Simulation summary

| Crystal | Symmetry | Case | Functional | Ionization energy [eV] |
|---|---|---|---|---|
| chalcopyrite MgSiP2 | I-42d | (110) surface | r2SCAN meta-GGA | 5.64 |